Task: estimate the r2SCAN+rVV10 with HSE06 band edges result for ZnSe (100) [F-43m] on top of Pb2ZrTiO6 (110) [I4mm] [perovskite (100)].
Answer: valence-band offset (ZnSe minus Pb2ZrTiO6) 0.68 eV

Task: estimate the r2SCAN+rVV10 with HSE06 band edges result for Si3Ge (112) [P-4m2] [diamond structure (110)] on top of VFeSb (110) [F-43m].
Answer: valence-band offset (Si3Ge minus VFeSb) -0.12 eV and conduction-band offset (Si3Ge minus VFeSb) -0.74 eV

Q: What does r2SCAN+rVV10 with HSE06 band edges give for KLaO2 (10-14) [R-3m] on top of HfSe3 (001) [P2_1/m]?
A: The valence-band offset (KLaO2 minus HfSe3) is 0.15 eV and the conduction-band offset (KLaO2 minus HfSe3) is 4.45 eV.

Q: What does hybrid DFT (HSE06) give for MgGeP2 (110) [I-42d] on top of MgGeAs2 (110) [I-42d] (remark: not checked against measurements)?
A: The valence-band offset (MgGeP2 minus MgGeAs2) is -0.51 eV and the conduction-band offset (MgGeP2 minus MgGeAs2) is 0.05 eV.

Q: What does r2SCAN+rVV10 with HSE06 band edges give for LaGaO3 (100) [Pnma] on top of CdTe (110) [F-43m]?
A: The valence-band offset (LaGaO3 minus CdTe) is -2.42 eV and the conduction-band offset (LaGaO3 minus CdTe) is 1.79 eV.

Q: What does r2SCAN+rVV10 with HSE06 band edges give for InSb (110) [F-43m] on top of Ca3WO6 (010) [P2_1/c]?
A: The valence-band offset (InSb minus Ca3WO6) is 3.55 eV and the conduction-band offset (InSb minus Ca3WO6) is -0.98 eV.

Task: estimate the r2SCAN+rVV10 result for ZnSnP2 (100) [I-42d] on top of AlInP2 (001) [P-4m2] [zincblende (100)], fit 3 (remark: not checked against measurements).
Answer: valence-band offset (ZnSnP2 minus AlInP2) 0.33 eV and conduction-band offset (ZnSnP2 minus AlInP2) -0.18 eV

Q: What does r2SCAN+rVV10 with HSE06 band edges give for Ge2Sb2Te5 (0001) [P-3m1] on top of VFeSb (110) [F-43m]?
A: The valence-band offset (Ge2Sb2Te5 minus VFeSb) is 0.52 eV and the conduction-band offset (Ge2Sb2Te5 minus VFeSb) is -0.59 eV.

Q: What does r2SCAN+rVV10 with HSE06 band edges give for Nb2O5 (111) [C2/c] on top of TeO2 (110) [P4_12_12]?
A: The valence-band offset (Nb2O5 minus TeO2) is -1.22 eV and the conduction-band offset (Nb2O5 minus TeO2) is -1.24 eV.

Task: estimate the r2SCAN+rVV10 result for InGaAs2 (112) [P-4m2] [zincblende (110)] on top of AlGaAs2 (100) [P-4m2] [zincblende (110)], fit 3 (remark: not checked against measurements).
Answer: valence-band offset (InGaAs2 minus AlGaAs2) 0.36 eV and conduction-band offset (InGaAs2 minus AlGaAs2) -0.77 eV

Q: What does r2SCAN+rVV10 with HSE06 band edges give for Te (10-10) [P3_121] on top of AlInP2 (001) [P-4m2] [zincblende (100)]?
A: The valence-band offset (Te minus AlInP2) is 1.26 eV and the conduction-band offset (Te minus AlInP2) is -0.52 eV.

Q: What does r2SCAN+rVV10 with HSE06 band edges give for Sr3GaN3 (0001) [P6_3/m] on top of Ag3AsS4 (010) [Pmn2_1]?
A: The valence-band offset (Sr3GaN3 minus Ag3AsS4) is -0.37 eV and the conduction-band offset (Sr3GaN3 minus Ag3AsS4) is -0.54 eV.